Calculated properties

DFT-r2SCAN predicts that orthorhombic ZrSn2O6 in Pnnm, no. 58 has a density of 6.33 g cm⁻³, a decomposition energy ΔEd (compound minus competing phases) of 27 meV atom⁻¹ and a cohesive energy of 5.72 eV atom⁻¹.